With DFT (LDA), we obtain for the hexagonal ZrFeSb(10-10) surface (space group #186) (11.2 Å thick film) a work function Φ of 4.27 eV.
Calculations on a W-for-Zn substitution (W_{Zn}) (site 2 of 2) in α-zinc orthovanadate (substitution level 1/6) with LDA+U yield a total magnetization of the cell of 4 μ_B and a maximum local spin moment of 1.067 μ_B.